r2SCAN run on Ca3CoMnO6 (space group R-3c, rhombohedral) finished: maximum atom-resolved spin moment = 2.721 μ_B
HISS run on Zn2Cr3O8 (space group C2/m, monoclinic) finished: maximum atom-resolved spin moment = 1.847 μ_B
HSE06 run on Ba8AgAs5 (space group I-4, tetragonal), germanium at the arsenic position (GeAs) (site 1 of 2), with 20% germanium (remark: doubtful: differences from other cells or methods may come from unequal k-meshes, smearings or other settings) finished: maximum atom-resolved spin moment = 0.291 μ_B
PBEsol run on UH2O4 (space group Cmce), N substituting for O (2-fold site), 1 in 24 (remark: doubtful) finished: maximum atom-resolved spin moment = 0.267 μ_B